an optimally tuned hybrid (PBE-based) gives cubic potassium zinc trifluoride a tuned percentage of short-range HF exchange of 42.2 % and a second central moment of the Wannier function used in the tuning procedure of 0.65 Å². DFT-r2SCAN gives Ba2LaFe3O9 [P4/mmm] a ρ of 6.60 g/cm3, an energy relative to the most stable decomposition products of 16 meV atom⁻¹, a cohesive energy of 5.58 eV per atom and a Fermi-level density of states of 0.13 per eV per atom.